[r²SCAN+U] AgNi2F6 in P-1: bulk elastic modulus = 61 GPa
[DFT-r2SCAN] Zn₅Al in Amm2: V_zz(Al) = 2.53 ×10²¹ V/m², (V_xx − V_yy)/V_zz at the Al site = 0.10, abs(C_Q) for Al = 8.96 MHz, highest NQR transition frequency for Al = 2.68 MHz
[DFT-r2SCAN] BaPdSnGe2 in I4mm: bulk elastic modulus = 70 GPa
[r²SCAN+rVV10] CsTl₂ZrBr₈ in P2/m: volume = 33.0 Å³/atom